Relaxed structures from a DFT study of these cases:
- Zn on Ga's site with added H near the interface of Al2O3 on cation-terminated In0.5Ga0.5As(001)
- Zn on Ga's site near the interface of Al2O3 on cation-terminated In0.5Ga0.5As(001)

They can include metastable forms and reference structures, such as a clean host or a free molecule. Learned potentials proposed many of the starting structures, and made any amorphous part.

A periodic cell (Al58As48Ga27H3In28O98Zn), relaxed in r2SCAN:
263
Lattice="11.849 0 0 0 11.7451 0 0.4268 0.5867 31.418" pbc="T T T"
In 6.544 5.623 0.021
In 0.466 0.118 0.053
Ga 9.109 3.135 0.101
O 7.889 10.599 0.125
Ga 2.669 3.31 0.236
In 11.448 6.598 0.269
In 6.144 0.063 0.45
Ga 8.986 9.275 0.84
Ga 2.918 9.176 0.859
As 4.396 4.737 1.507
As 7.66 1.811 1.653
As 10.271 4.71 1.66
As 7.549 7.466 1.741
As 1.691 1.665 1.82
As 1.563 7.466 1.823
As 10.56 10.777 1.878
As 4.438 10.631 2.004
In 0.061 3.213 3.117
In 5.934 3.265 3.071
Ga 9.031 0.36 3.213
Ga 3.12 6.079 3.179
Ga 8.896 6.072 3.24
In 6.013 8.959 3.277
In 0.093 9.11 3.308
Ga 3.017 0.346 3.389
As 1.706 4.63 4.621
As 7.652 10.536 4.614
As 4.474 1.794 4.711
As 10.319 1.829 4.703
As 7.533 4.623 4.685
As 4.348 7.585 4.721
As 10.312 7.566 4.668
As 1.698 10.54 4.784
In 6.048 0.236 6.121
Ga 3.05 3.212 6.148
In 0.111 6.115 6.104
Ga 8.972 9.068 6.12
In 11.893 0.296 6.152
Ga 8.93 3.213 6.17
In 5.986 6.128 6.162
Ga 3.039 9.07 6.217
As 1.673 1.747 7.607
As 7.601 1.714 7.635
As 4.394 4.664 7.634
As 10.337 4.667 7.592
As 1.665 7.584 7.632
As 7.592 7.626 7.598
As 4.433 10.545 7.621
As 10.319 10.529 7.608
Ga 8.977 6.145 9.028
Ga 8.961 0.236 9.089
Ga 3.034 0.264 9.052
In 5.999 3.194 9.094
In 11.912 3.192 9.089
Ga 3.036 6.125 9.088
In 6 9.069 9.107
In 11.902 9.054 9.086
As 4.376 1.729 10.532
As 7.621 4.704 10.511
As 10.331 7.545 10.549
As 1.668 10.536 10.516
As 10.333 1.698 10.559
As 1.647 4.689 10.551
As 4.412 7.562 10.56
As 7.605 10.52 10.573
In 6.015 0.31 11.995
Ga 3.013 3.216 11.973
Ga 8.967 3.223 11.962
Ga 3.007 9.039 11.958
Ga 8.965 8.994 11.999
In 11.912 11.947 12.037
In 6.053 6.138 12.052
In 11.928 6.123 12.087
As 1.655 1.757 13.44
As 7.572 1.86 13.424
As 4.403 4.657 13.449
As 10.305 10.43 13.448
As 4.409 10.482 13.359
As 10.341 4.606 13.541
As 1.657 7.649 13.54
As 7.633 7.58 13.584
Zn 8.668 11.811 14.545
Ga 3.067 11.977 14.742
Ga 3.095 6.158 14.89
In 5.925 3.177 14.972
In 11.963 3.171 15.039
Ga 8.992 6.039 15.049
In 11.756 8.961 15.046
In 5.982 9.136 14.955
H 10.02 0.679 15.928
As 1.579 10.662 16.189
As 4.508 1.424 16.317
As 7.477 10.764 16.342
As 1.872 4.622 16.365
As 4.459 7.58 16.422
As 7.593 4.527 16.502
As 10.354 7.399 16.679
As 10.625 1.744 16.838
Ga 2.822 9.047 17.484
Ga 8.756 9.114 17.541
Ga 3.135 2.877 17.631
In 6.403 6.452 17.793
Ga 8.805 2.896 18.051
In 0.55 6.057 18.064
In 0.68 0.345 18.202
O 1.492 7.907 18.174
In 6.079 0.365 18.293
O 7.38 8.154 18.421
O 1.68 2.158 18.614
O 7.849 1.51 18.929
O 4.391 3.336 18.941
H 9.523 3.837 19.058
O 2.68 10.031 19.109
O 8.714 10.184 19.171
O 3.434 6.036 19.517
O 4.314 0.699 19.602
O 0.726 4.718 19.724
Al 1.18 8.702 19.698
O 5.667 10.223 19.664
Al 4.633 4.843 19.789
O 6.124 5.835 19.801
Al 7.185 9.313 19.767
O 11.383 9.35 19.796
Al 1.178 3.037 20.059
Al 10.179 10.709 20.148
Al 3.973 10.772 20.125
O 11.719 11.757 20.063
Al 4.401 2.256 20.576
O 11.99 7.169 20.562
Al 8.041 1.5 20.753
O 11.5 2.559 20.794
O 6.303 2.213 20.9
Al 3.186 6.834 21.004
O 2.389 8.355 20.966
O 9.611 0.554 21.116
O 2.627 2.992 21.075
Al 0.527 5.621 21.219
O 7.225 8.246 21.214
O 4.801 4.042 21.38
Al 6.255 6.728 21.366
Al 10.989 8.45 21.392
O 8.595 3.136 21.492
O 9.597 9.678 21.509
Al 11.459 0.912 21.671
O 3.223 10.665 21.816
Al 10.332 3.35 21.912
Al 6.742 3.709 21.908
O 7.375 11.931 21.908
O 2.185 5.69 21.981
O 4.62 6.948 22.01
O 4.331 1.248 22.178
O 11 4.992 22.166
O 1.291 0.976 22.402
Al 3.114 4.111 22.438
O 6.983 5.456 22.362
O 9.905 7.452 22.459
Al 8.49 8.613 22.528
O 0.384 9.157 22.499
Al 2.211 9.289 22.471
Al 6.018 1.105 22.6
Al 9.016 11.491 22.8
Al 2.91 12.147 22.828
O 10.892 11.512 23.084
O 11.046 2.369 23.22
O 6.553 2.714 23.356
Al 10.32 6.073 23.463
O 1.641 3.789 23.606
O 2.917 8.129 23.645
O 4.198 4.775 23.703
O 8.549 10 23.72
Al 1.093 2.105 23.802
Al 3.843 6.585 23.815
O 7.627 7.707 23.847
Al 11.86 10.29 23.838
O 8.858 1.192 23.93
Al 7.33 6.001 24.043
O 1.839 10.369 24.092
O 9.008 5.198 24.224
O 6.194 0.474 24.368
O 2.837 1.329 24.365
O 11.79 6.398 24.419
Al 7.358 1.792 24.598
Al 1.216 5.141 24.73
O 5.307 6.818 24.761
Al 10.345 1.677 24.865
Al 2.436 9.007 25.11
Al 8.19 8.953 25.125
O 12.124 1.471 25.222
Al 5.085 4.68 25.245
O 6.851 4.802 25.245
O 11.055 9.572 25.229
O 2.664 5.966 25.259
O 6.372 9.553 25.411
O 9.5 7.581 25.559
Al 8.582 4.147 25.699
Al 11.434 7.793 25.706
O 10.271 3.36 25.763
Al 6.099 11.239 25.845
Al 3.731 1.486 25.888
Al 5.42 8.167 25.918
O 4.672 3.046 25.965
O 7.86 2.531 26.067
O 1.274 8.33 26.218
O 3.756 8.775 26.234
O 9.777 0.502 26.252
O 1.063 4.321 26.304
O 4.598 11.817 26.539
O 8.617 9.707 26.715
Al 10.31 10.516 26.697
Al 0.768 1.06 26.833
O 4.569 5.371 26.913
Al 2.654 5.118 27.02
O 11.175 6.572 27.041
O 2.423 1.504 27.122
Al 11.445 3.672 27.078
Al 9.41 6.654 27.056
O 6.607 7.477 27.092
O 12.124 11.185 27.055
O 6.971 12.059 27.196
O 8.769 5.038 27.25
Al 8.49 1.274 27.35
Al 2.627 8.105 27.605
Al 4.892 3.672 27.735
O 11.574 2.076 27.86
O 1.949 6.46 27.986
Al 7.658 8.833 28.049
Al 5.633 6.335 28.136
O 3.136 3.82 28.206
O 10.85 9.453 28.206
Al 12.138 6.208 28.442
O 4.196 7.566 28.411
Al 5.44 12.114 28.35
O 4.941 2.099 28.466
O 8.852 2.658 28.533
O 6.309 4.613 28.471
O 8.894 7.459 28.472
O 6.087 9.71 28.457
Al 12.233 10.426 28.615
Al 8.054 4.213 28.715
O 11.77 4.498 28.679
O 1.981 9.534 28.69
Al 3.107 1.964 28.758
O 9.256 12.039 28.799
O 3.737 11.91 29.146
Al 10.56 1.428 29.211
Al 5.216 8.567 29.442
Al 10.022 8.474 29.46
O 8.467 9.497 29.53
O 11.461 7.185 29.675
O 11.759 11.783 29.71
O 6.208 7.113 29.753
Al 3.045 10.483 29.764
Al 8.094 11.157 29.781
O 6.543 12.036 29.824
O 1.739 2.138 29.911
Al 0.651 3.539 30.014
O 8.35 4.743 30.43
O 10.906 2.68 30.565
O 4.194 9.385 30.588
H 4.136 3.249 30.684
O 1.499 4.657 31.063
O 10.48 8.807 31.183
O 2.148 10.786 31.245

A periodic cell (Al58As48Ga27H3In28O98Zn), relaxed in r2SCAN:
263
Lattice="11.849 0 0 0 11.7451 0 0.4268 0.5867 31.418" pbc="T T T"
In 6.542 5.627 0.019
In 0.471 0.113 0.058
Ga 9.109 3.134 0.101
O 7.888 10.596 0.13
Ga 2.673 3.312 0.24
In 11.445 6.605 0.275
In 6.145 0.066 0.452
Ga 8.988 9.278 0.849
Ga 2.922 9.175 0.86
As 4.394 4.748 1.51
As 7.658 1.816 1.655
As 10.266 4.715 1.659
As 7.545 7.472 1.743
As 1.689 1.671 1.824
As 1.56 7.473 1.828
As 10.56 10.784 1.882
As 4.435 10.639 2.004
In 0.056 3.222 3.115
In 5.932 3.276 3.072
Ga 9.031 0.371 3.217
Ga 3.119 6.09 3.183
Ga 8.895 6.08 3.24
In 6.012 8.97 3.277
In 0.095 9.121 3.313
Ga 3.017 0.355 3.391
As 1.694 4.646 4.619
As 7.646 10.551 4.614
As 4.469 1.809 4.712
As 10.317 1.843 4.708
As 7.53 4.636 4.687
As 4.345 7.602 4.725
As 10.307 7.58 4.669
As 1.698 10.554 4.789
In 6.045 0.253 6.123
Ga 3.034 3.228 6.139
In 0.108 6.137 6.108
Ga 8.969 9.089 6.118
In 11.896 0.315 6.157
Ga 8.926 3.231 6.174
In 5.989 6.148 6.161
Ga 3.041 9.091 6.224
As 7.594 1.735 7.637
As 1.674 1.766 7.616
As 4.372 4.691 7.613
As 10.332 4.691 7.597
As 1.656 7.614 7.638
As 7.59 7.653 7.599
As 4.43 10.57 7.632
As 10.313 10.552 7.607
Ga 8.976 6.178 9.03
Ga 3.035 0.29 9.074
Ga 8.96 0.26 9.091
In 5.954 3.206 9.065
In 11.902 3.21 9.089
Ga 3.036 6.156 9.081
In 6.006 9.1 9.114
In 11.898 9.092 9.095
As 1.666 4.694 10.538
As 7.544 4.753 10.463
As 1.645 10.588 10.538
As 4.39 1.741 10.561
As 10.318 1.732 10.563
As 4.401 7.602 10.557
As 10.329 7.581 10.564
As 7.613 10.548 10.58
Ga 8.825 3.219 11.876
In 6.056 0.339 12.036
Ga 3.04 3.252 11.989
In 12.003 6.185 12.048
Ga 2.999 9.079 11.955
Ga 8.985 9.058 12.027
In 11.879 0.237 12.085
In 6.027 6.185 12.066
As 10.124 4.814 13.343
As 4.4 10.524 13.352
As 1.655 1.814 13.455
As 7.63 1.845 13.477
As 4.411 4.68 13.475
As 10.285 10.488 13.507
As 7.621 7.641 13.578
As 1.678 7.679 13.557
H 10.77 3.704 14.175
Ga 3.084 0.281 14.743
Zn 9.001 0.334 14.848
Ga 3.088 6.165 14.912
In 5.99 9.209 14.941
In 5.974 3.209 14.974
In 11.795 9.029 15.045
Ga 8.931 6.137 15.109
In 0.397 2.98 15.451
As 1.613 10.716 16.21
As 4.514 1.485 16.314
As 7.485 10.832 16.307
As 4.511 7.588 16.385
As 10.359 1.54 16.545
As 7.633 4.546 16.533
As 1.86 4.807 16.561
As 10.371 7.476 16.676
Ga 2.9 9.065 17.41
Ga 8.736 9.16 17.497
Ga 3.132 2.918 17.647
In 6.424 6.462 17.806
Ga 8.926 2.852 18.039
In 0.446 0.482 18.058
O 1.528 8.017 18.16
In 6.122 0.382 18.274
In 0.433 6.236 18.332
O 7.395 8.171 18.408
O 1.653 2.146 18.575
O 7.886 1.525 18.936
O 4.394 3.339 18.952
H 9.624 3.801 19.049
O 2.825 10.043 19.089
O 8.761 10.183 19.143
O 3.418 6.03 19.513
O 4.373 0.708 19.591
Al 1.374 9.01 19.593
O 5.739 10.237 19.702
O 0.752 4.644 19.759
Al 4.625 4.848 19.798
O 6.114 5.838 19.803
Al 7.24 9.306 19.777
O 11.516 9.34 19.835
O 11.708 11.759 19.988
Al 1.186 2.976 20.064
Al 10.217 10.655 20.139
Al 4.068 10.795 20.146
O 11.802 6.964 20.477
Al 4.42 2.25 20.576
Al 8.052 1.484 20.752
O 11.503 2.514 20.812
O 6.313 2.208 20.91
O 2.29 8.325 20.947
Al 3.138 6.824 20.992
O 9.617 0.506 21.122
O 2.638 2.942 21.079
O 7.237 8.218 21.211
Al 0.497 5.521 21.253
Al 11.034 8.353 21.345
O 4.795 4.03 21.383
Al 6.24 6.724 21.37
O 9.627 9.563 21.433
O 8.604 3.107 21.51
Al 11.464 0.862 21.649
O 3.224 10.623 21.8
Al 10.335 3.294 21.939
Al 6.751 3.697 21.919
O 7.385 11.928 21.92
O 2.163 5.669 21.989
O 4.589 6.938 21.989
O 4.342 1.2 22.169
O 10.999 4.915 22.239
O 1.292 0.933 22.391
Al 3.111 4.085 22.433
O 6.965 5.446 22.369
O 9.929 7.401 22.478
Al 8.529 8.564 22.508
O 0.373 9.058 22.525
Al 2.191 9.253 22.47
Al 6.025 1.093 22.608
Al 9.017 11.494 22.81
Al 2.913 12.109 22.82
O 10.9 11.45 23.045
O 11.052 2.315 23.24
O 6.555 2.701 23.367
Al 10.314 6.034 23.493
O 1.644 3.752 23.604
O 2.916 8.102 23.635
O 4.194 4.753 23.699
O 8.582 9.972 23.683
Al 1.088 2.063 23.796
Al 3.844 6.562 23.803
O 7.639 7.692 23.842
Al 11.842 10.227 23.824
O 8.868 1.173 23.95
Al 7.305 5.994 24.055
O 1.826 10.335 24.073
O 8.985 5.181 24.245
O 6.202 0.459 24.375
O 2.838 1.29 24.359
O 11.79 6.363 24.441
Al 7.362 1.777 24.608
Al 1.22 5.109 24.729
O 5.318 6.808 24.735
Al 10.35 1.671 24.893
Al 8.205 8.94 25.105
Al 2.435 8.981 25.1
O 12.128 1.451 25.234
Al 5.074 4.646 25.243
O 11.052 9.551 25.24
O 6.834 4.784 25.256
O 2.666 5.943 25.254
O 6.382 9.541 25.396
O 9.504 7.563 25.561
Al 8.571 4.136 25.71
Al 11.435 7.767 25.709
O 10.27 3.351 25.775
Al 3.726 1.459 25.886
Al 5.426 8.155 25.897
Al 6.105 11.222 25.851
O 4.662 3.021 25.967
O 7.86 2.517 26.076
O 1.277 8.311 26.216
O 3.759 8.754 26.22
O 9.78 0.492 26.269
O 1.068 4.3 26.308
O 4.6 11.797 26.541
O 8.618 9.697 26.702
Al 10.313 10.501 26.701
Al 0.769 1.044 26.844
O 4.565 5.355 26.907
Al 2.652 5.103 27.021
O 2.424 1.487 27.125
Al 11.449 3.661 27.086
Al 9.407 6.643 27.06
O 11.172 6.559 27.053
O 6.6 7.466 27.085
O 12.126 11.169 27.064
O 6.974 12.045 27.203
O 8.76 5.03 27.259
Al 8.489 1.264 27.364
Al 2.627 8.091 27.6
Al 4.89 3.657 27.737
O 11.576 2.065 27.869
O 1.947 6.447 27.986
Al 7.653 8.828 28.038
Al 5.628 6.325 28.13
O 3.136 3.806 28.21
O 10.844 9.445 28.214
O 4.191 7.554 28.41
O 6.078 9.704 28.444
Al 5.439 12.096 28.353
O 4.943 2.085 28.469
O 8.844 2.651 28.543
O 6.301 4.604 28.476
Al 12.137 6.199 28.453
O 8.887 7.455 28.47
Al 12.231 10.413 28.624
Al 8.046 4.206 28.722
O 11.773 4.489 28.685
O 1.98 9.52 28.691
Al 3.109 1.951 28.76
O 9.255 12.034 28.814
O 3.735 11.897 29.146
Al 10.564 1.417 29.222
Al 5.213 8.56 29.435
Al 10.012 8.468 29.463
O 8.455 9.491 29.526
O 6.208 7.108 29.747
O 11.455 7.178 29.681
O 11.761 11.773 29.718
Al 3.042 10.47 29.763
Al 8.092 11.15 29.788
O 6.538 12.022 29.829
O 1.742 2.129 29.916
Al 0.655 3.531 30.02
O 8.346 4.743 30.434
O 10.908 2.675 30.571
O 4.195 9.376 30.588
H 4.143 3.249 30.693
O 1.502 4.651 31.065
O 10.473 8.809 31.184
O 2.148 10.778 31.245

A periodic cell (Al58As48Ga27H3In28O98Zn, charge -1, net moment 1 μB), relaxed in r2SCAN:
263
Lattice="11.849 0 0 0 11.7451 0 0.4268 0.5867 31.418" pbc="T T T"
In 6.542 5.628 0.023
In 0.478 0.113 0.065
Ga 9.111 3.134 0.101
O 7.888 10.591 0.131
Ga 2.681 3.309 0.247
In 11.442 6.603 0.275
In 6.145 0.062 0.456
Ga 2.926 9.172 0.861
Ga 8.987 9.273 0.853
As 4.399 4.741 1.514
As 7.662 1.812 1.654
As 10.271 4.71 1.663
As 7.547 7.467 1.75
As 1.694 1.669 1.829
As 1.563 7.469 1.826
As 10.564 10.775 1.884
As 4.439 10.632 2.01
In 0.062 3.217 3.131
In 5.938 3.268 3.083
Ga 9.035 0.363 3.222
Ga 3.119 6.081 3.19
Ga 8.899 6.074 3.25
In 6.016 8.965 3.293
In 0.098 9.112 3.323
Ga 3.019 0.348 3.402
As 1.704 4.638 4.632
As 7.654 10.545 4.623
As 4.475 1.799 4.72
As 10.319 1.832 4.711
As 7.534 4.629 4.694
As 4.348 7.589 4.728
As 10.313 7.569 4.678
As 1.7 10.546 4.796
In 6.05 0.245 6.142
In 0.109 6.122 6.129
Ga 8.975 9.078 6.135
In 11.895 0.304 6.173
Ga 3.048 3.217 6.164
Ga 8.931 3.218 6.187
In 5.987 6.135 6.178
Ga 3.042 9.076 6.235
As 1.674 1.756 7.623
As 4.391 4.671 7.643
As 10.337 4.668 7.609
As 1.663 7.599 7.647
As 7.594 7.636 7.605
As 10.319 10.54 7.622
As 4.436 10.551 7.636
As 7.6 1.727 7.65
Ga 8.976 6.156 9.046
Ga 3.035 0.271 9.079
Ga 8.968 0.256 9.115
In 5.996 3.208 9.12
In 11.907 3.192 9.123
Ga 3.033 6.133 9.105
In 6.01 9.082 9.129
In 11.91 9.078 9.117
As 7.61 4.727 10.527
As 1.655 10.573 10.549
As 4.379 1.736 10.553
As 10.323 1.713 10.592
As 1.649 4.698 10.564
As 4.411 7.577 10.566
As 10.336 7.556 10.554
As 7.618 10.532 10.589
In 6.022 0.306 12.024
Ga 3.004 3.216 12.003
Ga 8.941 3.243 12.005
Ga 8.978 9.003 12.024
Ga 3.001 9.052 11.966
In 11.924 6.132 12.107
In 6.036 6.15 12.081
In 11.882 11.965 12.121
As 4.392 10.502 13.366
As 1.625 1.814 13.487
As 7.557 1.855 13.453
As 4.392 4.66 13.474
As 1.677 7.64 13.541
As 10.305 10.4 13.496
As 10.343 4.626 13.557
As 7.636 7.594 13.583
H 9.984 1.454 13.781
Ga 3.058 0.277 14.742
Zn 9.128 0.405 14.803
Ga 3.069 6.14 14.926
In 6.034 9.207 14.934
In 5.943 3.214 15.001
Ga 9.011 6.071 15.061
In 11.813 8.969 15.052
In 11.903 3.194 15.151
As 1.591 10.709 16.206
As 7.559 10.866 16.248
As 4.496 1.469 16.321
As 4.516 7.595 16.363
As 7.64 4.545 16.52
As 1.789 4.72 16.472
As 10.388 1.596 16.6
As 10.376 7.442 16.684
Ga 2.906 9.074 17.392
Ga 8.763 9.164 17.466
Ga 3.096 2.925 17.615
In 6.432 6.468 17.771
In 0.446 0.513 18.04
Ga 8.907 2.87 18.044
In 6.137 0.379 18.235
O 1.552 8.006 18.154
In 0.504 6.196 18.276
O 7.399 8.186 18.367
O 1.679 2.128 18.603
O 7.877 1.521 18.938
O 4.372 3.344 18.936
H 9.556 3.824 19.086
O 2.833 10.04 19.084
O 8.774 10.178 19.129
O 3.411 6.035 19.507
O 4.394 0.708 19.593
Al 1.381 8.998 19.58
Al 7.25 9.304 19.744
O 5.748 10.232 19.684
O 0.77 4.639 19.758
Al 4.624 4.854 19.772
O 6.11 5.852 19.781
O 11.525 9.337 19.822
O 11.72 11.752 19.987
Al 1.199 2.972 20.067
Al 10.23 10.652 20.12
Al 4.078 10.797 20.13
O 11.834 6.975 20.479
Al 4.424 2.258 20.554
Al 8.056 1.487 20.744
O 11.514 2.511 20.817
O 6.318 2.218 20.911
O 2.306 8.336 20.945
Al 3.145 6.832 20.986
O 9.623 0.508 21.116
O 2.646 2.944 21.089
Al 0.513 5.527 21.24
O 7.252 8.219 21.189
Al 6.247 6.728 21.346
Al 11.05 8.355 21.332
O 4.803 4.046 21.365
O 9.643 9.568 21.426
O 8.611 3.107 21.514
Al 11.475 0.85 21.626
O 3.236 10.636 21.798
Al 10.344 3.294 21.934
Al 6.755 3.705 21.907
O 7.391 11.939 21.922
O 2.178 5.678 21.992
O 4.6 6.948 21.982
O 4.349 1.223 22.166
O 11.013 4.918 22.227
O 1.294 0.936 22.39
Al 3.125 4.091 22.424
O 6.977 5.455 22.353
O 9.938 7.405 22.47
Al 8.539 8.57 22.49
O 0.381 9.068 22.519
Al 2.2 9.265 22.463
Al 6.03 1.111 22.595
Al 9.026 11.502 22.799
Al 2.923 12.127 22.806
O 10.907 11.463 23.046
O 11.058 2.338 23.254
O 6.562 2.717 23.363
Al 10.33 6.034 23.475
O 1.657 3.756 23.605
O 2.923 8.11 23.631
O 4.207 4.762 23.692
O 8.589 9.977 23.672
Al 1.086 2.071 23.788
Al 3.852 6.57 23.785
O 7.645 7.699 23.83
Al 11.848 10.234 23.816
O 8.876 1.176 23.951
Al 7.328 5.997 24.036
O 1.828 10.337 24.075
O 9.001 5.184 24.237
O 6.206 0.473 24.371
O 2.845 1.293 24.356
O 11.797 6.367 24.437
Al 7.37 1.787 24.597
Al 1.229 5.112 24.722
O 5.315 6.815 24.735
Al 10.358 1.679 24.889
Al 8.211 8.947 25.093
Al 2.438 8.984 25.095
O 12.136 1.458 25.234
Al 5.083 4.669 25.237
O 6.846 4.801 25.247
O 11.058 9.557 25.236
O 2.674 5.945 25.252
O 6.387 9.55 25.391
O 9.507 7.57 25.558
Al 8.578 4.144 25.706
Al 11.439 7.77 25.701
O 10.274 3.357 25.783
Al 6.113 11.234 25.844
Al 3.736 1.47 25.877
Al 5.429 8.164 25.891
O 4.668 3.037 25.961
O 7.863 2.526 26.069
O 1.281 8.313 26.214
O 3.763 8.762 26.219
O 9.789 0.499 26.271
O 1.073 4.307 26.306
O 4.61 11.808 26.538
O 8.624 9.704 26.693
Al 10.32 10.506 26.693
Al 0.781 1.048 26.839
O 4.572 5.365 26.907
Al 2.658 5.109 27.015
O 2.435 1.494 27.121
Al 11.458 3.664 27.086
O 11.175 6.566 27.05
Al 9.411 6.651 27.055
O 6.601 7.477 27.083
O 12.135 11.174 27.061
O 6.983 12.051 27.201
O 8.761 5.04 27.255
Al 8.496 1.276 27.361
Al 2.633 8.097 27.597
Al 4.896 3.665 27.731
O 11.587 2.067 27.868
O 1.953 6.452 27.983
Al 7.657 8.839 28.03
Al 5.632 6.334 28.129
O 3.142 3.813 28.206
O 10.85 9.451 28.21
Al 5.447 12.103 28.349
Al 12.142 6.204 28.448
O 4.195 7.561 28.411
O 6.081 9.712 28.442
O 4.95 2.092 28.464
O 8.84 2.662 28.536
O 6.305 4.613 28.474
O 8.891 7.463 28.465
Al 0.391 10.415 28.619
Al 8.049 4.216 28.719
O 11.78 4.493 28.684
O 1.988 9.525 28.689
Al 3.116 1.957 28.757
O 9.263 12.047 28.818
O 3.743 11.902 29.144
Al 10.584 1.412 29.224
Al 5.22 8.566 29.434
Al 10.016 8.474 29.459
O 8.461 9.502 29.516
O 6.213 7.114 29.747
O 11.461 7.184 29.677
O 11.773 11.771 29.718
Al 3.051 10.476 29.763
Al 8.098 11.159 29.788
O 6.544 12.028 29.828
O 1.748 2.129 29.911
Al 0.663 3.533 30.019
O 8.351 4.748 30.432
O 10.915 2.675 30.567
O 4.203 9.382 30.587
H 4.142 3.24 30.693
O 1.512 4.65 31.064
O 10.47 8.806 31.181
O 2.156 10.78 31.244
